uncovered (111) face of rhodium, loss peak (mostly the symmetric C-H stretch of CH3 bonded to O) in the infrared difference spectrum (after less before, reacting groups only, field normal to the surface, 20 cm-1 line width) of the step OMe* + H* → MeOH (earlier: MeOH dissociates at a bond to H), computational cell 1.0 nm² in area by r2SCAN+rVV10 (remark: not checked against measurements; the product may have lower forms) => magnitude of the negative IR difference peak per cell, as the intensity of one line of equal height 22 km/mol
tetragonal SrTiO3 (I4/mcm), Al on Ti's site next to a vacancy of O, charge +1, on the O site with 2 Ti at 1.96 Å and 4 Sr at 2.76 Å by r2SCAN meta-GGA => Bader atomic charge at a single O site (distance to defect centre: 4.7 Å) -1.29 e, Bader atomic charge at a single O site (distance to defect centre: 5.0 Å) -1.25 e
a-InGaO (In:Ga = 3:1), O atom (of those within 4 Å) whose 1s level changes most at an O vacancy (charge +2) by r2SCAN ΔSCF (remark: not checked against measurements; a learned potential made the glass; without the cell's charged background, about 0.2 eV higher per unit of positive charge; some sites aren't minima in HSE06; some sites include a lasting rearrangement of the glass) => mean O 1s binding-energy shift of the 6 sites coordinated by 3 In and 1 Ga, referenced to the mean for O in the defect-free film 0.44 eV, average O 1s binding energy shift of the 8 O atoms coordinated by 4 In, with respect to the O average in the defect-free film 0.41 eV
polar orthorhombic ZrO2 (space group 29) with cation-site Ga at 6.25% and compensating O vacancies on 1.56% of the O sublattice, (001) film, -3% biaxial strain, Zr30Ga2O63 SQS cell, homogeneous polarization switching with polar and spacer layers interchanged by HSE06 on r2SCAN+rVV10 geometries (remark: not checked against measurements) => transition-state energy for polarization switching, relative to the initial polar state 37.5 meV per formula unit
reaction Ir(MeCp)(chd)* + O* → Ir(MeCp)* + cyclo[CH(O)CHCH2CH2CHCH]* on Ir(100), chd: 1,3-cyclohexadiene by harmonic transition-state theory on rev-vdW-DF2 (remark: this method missed its lab check on barriers; an adsorbate's ring lies on the surface, and has nearly left its metal; the path may rise further; the barrier may be far too high, as the path may not begin at the reactant's lowest pose; only an estimate, as no saddle converged) => log10 of the forward reaction rate per site in s⁻¹ at unit coverages and 200 °C -1.9, log10 of the forward reaction rate per site in s⁻¹ at unit coverages and 300 °C 0.7, log10 of the forward reaction rate per site in s⁻¹ at unit coverages and 400 °C 2.5
*CH3CH2OH → *CH3CH2O + *H on Mo(110) predosed with iodine to 5.3 atoms nm⁻², slab area 1.12 × 10⁻¹⁴ cm² per cell by harmonic transition-state theory on RPBE//rev-vdW-DF2 (remark: the layer rearranges into a higher form than its reference, and a lower one may exist; any barrier to entering the layer is left out) => log10 of the reactive uptake coefficient at 300 °C, excluding site blocking by the layer -9.2
TiAlN2 (I4_1/amd), Br_i, Br replaces N and the displaced N goes off-lattice (lowest-energy site), neighbours 3 Al/3 Ti/8 N by r2SCAN meta-GGA (remark: rough, from a coarse k-mesh) => relaxation volume 26.9 Å^3
niobium (Nb) (Im-3m), free-standing (111) nanofilm (thickness 1.82 nm), number of atomic layers: 19, T: 300 K, transport axis: [1-21] by PBEsol + non-self-consistent spin-orbit coupling on rescaled r2SCAN geometries (remark: not checked against measurements; functionals differ widely on its moments) => G_ball/W (ΔE_F = -0.2 eV) 19.9 G₀/nm, G_ball/W (ΔE_F = -0.1 eV) 16.9 G₀/nm, G_ball/W (ΔE_F = +0.1 eV) 14.1 G₀/nm, G_ball/W (ΔE_F = +0.2 eV) 12.8 G₀/nm
gold (Au) (Fm-3m), fully relaxed (111)[1-10] shear deformation by r2SCAN meta-GGA (remark: so low a stress is rough, and there may be a later peak) => true shear stress τ at γ = 1.4% 0.17 GPa, true shear stress τ at γ = 3.5% 0.42 GPa, true shear stress τ at γ = 5.2% 0.56 GPa, true shear stress τ at γ = 6.1% 0.60 GPa, true shear stress τ at γ = 7% 0.63 GPa, true shear stress τ at γ = 8.3% 0.64 GPa
interstitial Zn in amorphous SiBCN containing 8% H, most stable site in each amorphous cell, cell-averaged by r2SCAN meta-GGA (remark: not checked against measurements; the glass is a bond-switching model; the guest binds to a flaw of the glass in some cells; charge or spin leaves the guest in some cells; a charge between them is left out, as it didn't stay on the guest) => E(2+/0) - E_VBM 0.17 eV
β-gallium oxide, O_i–H_i center, total magnetic moment 0 μB for q = +1 and 1 μB for q = 0 by HSE06 hybrid DFT (remark: one charge is never the lowest (negative U)) => configuration coordinate displacement ΔQ for the +1/0 transition 5.15 amu^½ Å, maximum ionic displacement between the +1 and 0 charge states 0.69 Å
first transition state in the aqueous oxidation of the Si-Ge bond of Si(OH)3-GeH3 (a cluster model of SiGe) by H2O2 with F⁻, 3 further explicit waters, etchant at 1 mol/L, its parts already together, multistep oxidation; at this point: Si-F forms by B3LYP-D4/C-PCM => Si-Ge bond distance (bond to the leaving group) 2.376 Å, imaginary frequency (absolute value) 129 cm-1, d(Si–F) of the forming bond 2.253 Å, forming bond–leaving group bond angle 78 °
copper (Cu) (Fm-3m), Br atom adsorption on the (100) surface, (9 -1 1) vicinal without reconstruction, 11.4 Å wide terraces separated by steps running along [011], Br–Br spacing 7.6 Å parallel to the steps by RPBE on rescaled PBEsol geometries (remark: the same calculation in r2SCAN+rVV10 missed its lab check) => terrace-to-step segregation energy (lowest-energy site on each, positive for enrichment at steps) 0.17 eV, step energy change Δβ per unit length (Br moved from terrace to step) -22 meV/Å, log₁₀(θ_step/θ_terrace) for the most favorable step and terrace sites in the dilute Boltzmann limit at 25 °C 2.9, log₁₀(θ_step/θ_terrace) for the most favorable step and terrace sites in the dilute Boltzmann limit at 200 °C 1.9, log₁₀(θ_step/θ_terrace) for the most favorable step and terrace sites in the dilute Boltzmann limit at 400 °C 1.3
alpha-alumina, Ru_i, charge -1, spin 1/2, about C1 symmetry, nucleus: O with 3 Al at 1.86 to 2.01 Å and 1 Ru at 2.01 Å, 2.01 Å from the atom with the most spin by PBEsol on HSE06 geometries (remark: this charge is never the stable one) => isotropic hyperfine parameter a for ¹⁷O -3.52 MHz, anisotropic part b of the ¹⁷O hyperfine interaction (A∥ = a_iso + 2b) -5.97 MHz, net spin within the atom's Voronoi cell 0.036 electrons
surface step Pt(CH2CHCH2)2* + O* → Pt(CH2CHCH2)* + CH2CH(CH2)O* on the (111) face of platinum by harmonic transition-state theory on rev-vdW-DF2 (remark: this method missed its lab check on barriers; a much lower path may exist; only an estimate, as no saddle converged) => log10 of the forward reaction rate per site in s⁻¹ at unit coverages and 200 °C -9.0, log10 of the forward reaction rate per site in s⁻¹ at unit coverages and 300 °C -4.6, log10 of the forward reaction rate per site in s⁻¹ at unit coverages and 400 °C -1.5, base-10 logarithm of the per-site reverse rate constant in s⁻¹ at 300 °C and unit coverages -4.1
interstitial B at the coincidence interface of tetragonal WSi2(110) with Ta-terminated WC-type TaN(0001), one solute atom per 0.71 nm², matched at 4:9 surface cells, rotated by 0.2°, TaN strained by 3.1% and 2.3% by RPBE (remark: the same calculation in r2SCAN missed its lab check; an idealized interface, with no sites tried inside the TaN; the conductor would break within itself first) => change in ideal work of separation per segregant atom, Rice-Wang thermodynamic model, segregant on the WSi2 fracture surface (negative if embrittling) -0.05 eV
a shorted capacitor of tetragonal (P4mm) PbTiO3 (001) between SrO-ended SrRuO3(001) electrodes, 17 cation planes thick, ending in TiO2, cubic perovskite SrRuO3 strained to fit the film, abrupt single-domain model, with Nb in place of all the outermost cations at its top interface, polarized away from the top interface, reached by spontaneous reversal from the opposite polarity, at the interface that the polarization points away from by r2SCAN+rVV10 (remark: not checked against measurements; the film reconstructed here) => 2D density of Nb(film)···O(electrode) close contacts 6.6 per nm², minimum Nb(film)–O(electrode) interatomic distance d_min 2.04 Å, mean separation of film Nb and electrode O atoms in contact across the interface 2.04 Å, 2D density of O(film)···Sr(electrode) close contacts 26.6 per nm², minimum O(film)–Sr(electrode) interatomic distance d_min 2.82 Å, mean separation of film O and electrode Sr atoms in contact across the interface 2.82 Å
Co replacing Al at the θ-CuAl2(001)/WC-type TaN(0001) coincidence interface (Al-terminated CuAl2, Ta-terminated TaN), 1 solute per 1.08 nm², 3:15 surface unit cell match, twist angle 15°, TaN strain 0.1% and -3.7% by DFT (PBEsol) (remark: the same calculation in r2SCAN missed its lab check; an idealized interface, with no sites tried inside the TaN; a lower, rearranged form isn't counted; the conductor would break within itself first; the fracture surfaces are metastable) => change in ideal work of separation per segregant atom, Rice-Wang thermodynamic model, segregant on the CuAl2 fracture surface (negative if embrittling) -1.13 eV
amorphous ZrF4, reaction Zr(OCH3)3* + F* → Zr vacancy + ZrF(OCH3)3(g) at a top Zr atom (originally bonded to 6 F), 1.39 nm² cell by HSE06-D3(BJ)//r2SCAN+rVV10 (remark: not checked against measurements; a state may be metastable; one site of one small amorphous model) => etch product desorption energy 3.54 eV
reaction Ti(N(CH3)2)3Cp(g) + 1/2 Si2H6(g) → TiSi(s) + 3 CH3NCH2(g) + 5/2 C2H4(g) + 1/2 H2(g) by ωB97M(2) with measured sublimation enthalpies and rev-vdW-DF2's formation energy of the solid (remark: the same calculation in ωB97M-V missed its lab check) => reaction enthalpy at 298 K 3.54 eV
amorphous 1:2:1 indium-gallium-zinc oxide, Ga atom (bonded to 5 O; 3.95 Å from the defect) at an O vacancy holding one H (charge +1; as H on metal; the missing O was bonded to 1 In and 2 Ga; nearest metals Ga at 1.8 Å, Ga at 2.2 Å, In at 3.3 Å, In at 3.4 Å and Ga at 3.5 Å) by LAK on r2SCAN geometries (remark: such values missed their lab check; a learned potential made the glass) => ⁷¹Ga QCC (C_Q) 17.6 MHz
niobium disilicide (NbSi2) (P6_222), free-standing [2-1-10] NW (diameter 1.18 nm), 36-atom Nb12Si24 repeat unit by RPBE on rescaled r2SCAN geometries (remark: this method missed its lab check on elements' work functions; partly reconstructed from the ideal cut) => Φ 4.06 eV
F-Si(100) surface (2×1, 1 F on each dimer atom), etch step (*Si)2(*SiF)SiF → the surface without it + SiF2(g) (SiF2 leaving, with its neighbour's F; biaxially strained by -2%), simulation box with 1.14 nm² in-plane area by HSE06-D3(BJ)//r2SCAN+rVV10 (remark: for the first to leave a perfect terrace; its k-points omit Γ, so the gap may be too wide) => calculated thin-slab E_gap incl. surface states after reaction and desorption of any volatile product 1.30 eV, E_HOMO − E_vac of the slab (after the step, any gaseous product desorbed) -6.63 eV, lowest unoccupied energy level of the slab relative to vacuum after the reaction step and removal of any gaseous product -5.33 eV
3C-SiC (F-43m), B on C's site next to N on C's site, 3C polytype, charge +1, spin 1/2, about Cs symmetry, nucleus: Si with 4 C at 1.88 to 1.90 Å, 4.76 Å from the atom with the most spin, mean of 2 alike by r2SCAN on HSE06 geometries (remark: the isotropic part lacks core polarization) => ²⁹Si isotropic hyperfine coupling constant -1.80 MHz, anisotropic part b of the silicon-29 hyperfine interaction (where A∥ = a + 2b) -2.65 MHz